Computed values

We ran DFT-HSE06 on boron-site magnesium in zinc blende boron nitride (charge 0, spin 1/2, about C3v symmetry, nucleus: B with 4 N at 1.50 to 1.59 Å, 3.23 Å from the atom with the most spin, mean of 6 alike) (remark: in a test radical the isotropic part was over 25% off the all-electron value) and found that its isotropic ¹¹B hyperfine coupling constant is -1.83 MHz and its b(¹¹B) (A∥ = a + 2b) is 0.38 MHz.